Task: estimate the DLPNO-CCSD(T)/CBS//B3LYP-D4 plus ωB97M-V/SMD solvation result for the conversion of Ga(OH)2(NHGa(OH)2(H2O))(H2O) into Ga(OH)2(NH2)(H2O) and GaCl(OH)2(H2O) by reaction with HCl in water (solutes in molecular (undissociated) form, 1 M in pure water, implicit solvation only) (remark: checked against only a few measurements).
Answer: Δ_rG(25 °C) -78.5 kJ mol⁻¹

Task: estimate the ωB97M-V/C-PCM//B3LYP-D4 result for HF + In(OH)2(PH2)(H2O) → PH3 + InF(OH)2(H2O) (in water) (solutes in molecular (undissociated) form, 1 M in pure water, implicit solvation only) (remark: checked against only a few measurements).
Answer: Δ_rG(25 °C) -15.3 kJ mol⁻¹

Task: estimate the ωB97M-V/SMD//B3LYP-D4 result for the aqueous reaction NH3 + Si(OH)(NH2)2(NHSiH3) → SiH3(NH2) + Si(OH)(NH2)3 (undissociated molecules at 1 mol/L in pure water, no explicit solvent) (remark: checked against only a few measurements).
Answer: Δ_rG(25 °C) 10.9 kJ mol⁻¹ and Δ_rE (electronic) 15.6 kJ mol⁻¹

Q: What does PBE0-D3(BJ)/SMD//B3LYP-D4 give for the process NH3 + Si(OH)3(N(SiH3)2) → Si(OH)3(NH2) + SiH3(NHSiH3) in the aqueous phase (solutes in molecular (undissociated) form, 1 M in pure water, implicit solvation only) (remark: checked against only a few measurements)?
A: The Δ_rG(25 °C) is 5.0 kJ mol⁻¹.